Simulation summary

MgTa3C (#221) by PBEsol => E_f 0.00 eV atom⁻¹